DFT results

H2Se adsorbed on bare monoclinic ZrO2(-111), coverage 0.75 per nm², intact | r2SCAN+rVV10 (remark: at best metastable, as a reacted form is lower in r2SCAN+rVV10) | shortest Se_ads–Zr_surf bond distance: 3.12 Å | largest Se-H bond length change upon adsorption: 0.031 Å